Computed values

* trigonal NiCo₂Si₆ (space group #164), (112̄0) slab, slab thickness = 7.5 Å: PBEsol mean nearest-neighbour distance 2.295 Å, vertical distance between the film's topmost and bottommost nuclei 5.806 Å, shortest interatomic distance 2.265 Å